With MS2, we obtain for B2 CoAl (Pm-3m) (+3% biaxial strain in the (111) plane) a volume of 11.9 Å3/atom.
With r2SCAN meta-GGA, we obtain for cubic PbSe2 (Fd-3m, #227) a volume of 29.7 Å3/atom.
With SevenNet-l3i5 (machine-learned potential), we obtain for MgHgTe2 (Pmn21) a volume of 33.0 Å3/atom.
Calculations on orthorhombic SnPb2Se3 (Imm2, #44) with r2SCAN meta-GGA yield a volume of 29.0 Å3/atom.
With r2SCAN meta-GGA, we obtain for SrCaMgAsSb (Cmc21) a volume of 29.6 Å3/atom.
Calculations on tetragonal ordered In0.5Al0.5Bi (I-42d, #122) with GAM yield a volume of 39.2 Å3/atom.
Calculations on orthorhombic SrSb (Immm, #71) with DFT (PBEsol) yield a volume of 38.2 Å3/atom.
Calculations on rhombohedral LuLaS2 (R-3m, #166) with r2SCAN meta-GGA yield a volume of 22.3 Å3/atom.
Calculations on monoclinic Al3GaAs2PSb (Pm, #6) with r2SCAN meta-GGA yield a volume of 23.8 Å3/atom.
With DFT (PBEsol), we obtain for monoclinic Ga5P2AsBi2 (C2, #5) a volume of 24.6 Å3/atom.
Calculations on tetragonal WTa5 (P4/mmm, #123) with EAM (force field) yield a volume of 17.6 Å3/atom.
Calculations on orthorhombic Bi4TeSO12 (C222, #21) with r2SCAN+D3(BJ)-ATM yield a volume of 13.9 Å3/atom.